{"compound": "Y₂O(CN₂)₂", "space_group": "C2/c, #15", "method": "r²SCAN", "quadrupole coupling size (O) [MHz]": 1.10, "highest NQR line (O) [MHz]": 0.329}
{"compound": "C₃H₆N₂O", "space_group": "I4₁/a, #88", "method": "r²SCAN+rVV10", "mean electron mass [m_e]": 2.60}
{"compound": "Ac6SbO12", "space_group": "R-3", "method": "r²SCAN", "volume [Å³/atom]": 18}
{"compound": "Pm₅Re₂O₁₂", "space_group": "C2/m, #12", "method": "r²SCAN", "sizes of spin moments without 4f moments (with spin-orbit coupling, Re) [μB]": 0.52}
{"compound": "Li₅Cr₂V₅O₁₂", "space_group": "P1, #1", "method": "r²SCAN+U", "energy above hull [meV/atom]": 15, "density [g/cm³]": 4.55}
{"compound": "Sc3Ni2CuAl3", "space_group": "P-62m", "method": "r²SCAN", "remark": "metallic, and in good metals electrons carry most of the heat", "bulk over shear modulus": 2.00, "longitudinal sound speed [km/s]": 6.42, "transverse sound speed [km/s]": 3.52, "mean sound speed [km/s]": 3.92, "Debye temperature [K]": 464, "minimum lattice thermal conductivity [W/(m K)]": 1.2}
{"compound": "C₇H₇N₁₃O₇", "space_group": "P-1, #2", "method": "r²SCAN+rVV10", "mean Bader charge (C) [e]": 1.03, "mean Bader charge (H) [e]": 0.58, "mean Bader charge (O) [e]": -0.62, "mean Bader charge (N) [e]": -0.53}
{"compound": "Cu₅Mn₂O₂(PO₄)₄", "space_group": "C2, #5", "method": "r²SCAN+U", "electrons per atom (filled shells, O 2p)": 5.1, "band centre from the valence band top (filled shells, O 2p) [eV]": -3.79}
{"compound": "La₃Zr₂TaN₆", "space_group": "C2/m, #12", "method": "r²SCAN", "nearest neighbours (Ta–N) [Å]": 2.18, "nearest neighbours (Zr–N) [Å]": 2.28, "nearest neighbours (La–N) [Å]": 2.60}
{"compound": "SrCa₂IrO₅", "space_group": "Immm, #71", "method": "r²SCAN", "volume [Å³/atom]": 13}
{"compound": "Sc₅Cu₂Ga₅", "space_group": "C2/m, #12", "method": "r²SCAN", "density [g/cm³]": 5.45}
{"compound": "LiC3O3N3H3Cl", "space_group": "R3m", "method": "HSE", "calculated least direct gap [eV]": 6.43, "calculated band gap with spin-orbit coupling [eV]": 6.43}
{"compound": "Rb₃Ag₂PdCl₉", "space_group": "P-3m1, #164", "method": "r²SCAN+rVV10", "plasmonic quality −ε1/ε2 at 633 nm": 0.44, "sunlight absorbed by an opaque piece [%]": 60, "daylight through a 10 nm film [%]": 78, "width of hyperbolic range [eV]": 0.00, "mean interband ε2 from 800 to 2500 nm": 15}
{"compound": "KBa₃NbO₆", "space_group": "R-3c, #167", "method": "r²SCAN", "quadrupole coupling size (Ba) [MHz]": 95.7, "highest NQR line (Ba) [MHz]": 47.9, "field gradient Vzz (Nb) [×10²¹ V/m²]": 1.35, "field gradient's asymmetry (Nb)": 0.00, "quadrupole coupling size (Nb) [MHz]": 10.5, "highest NQR line (Nb) [MHz]": 1.75}
{"compound": "LiSrTeBr", "space_group": "R-3m, #166", "method": "r²SCAN+rVV10", "electrons per atom (filled shells, Te 5s)": 1.8, "band centre from the valence band top (filled shells, Te 5s) [eV]": -9.56, "electrons per atom (filled shells, Te 5p)": 5.4, "band centre from the valence band top (filled shells, Te 5p) [eV]": -1.08, "electrons per atom (filled shells, Br 4p)": 5.7, "band centre from the valence band top (filled shells, Br 4p) [eV]": -2.76}
{"compound": "La2Rh5Zn2In", "space_group": "P4/mbm", "method": "r²SCAN", "plasma frequency [eV]": 3.75, "rms Fermi velocity [×10⁵ m/s]": 4.31, "resistivity times mean free path [×10⁻¹⁶ Ω m²]": 16.4, "lowest plasma frequency [eV]": 2.55, "highest plasma frequency [eV]": 5.41, "resistivity times mean free path along best axis [×10⁻¹⁶ Ω m²]": 8.62}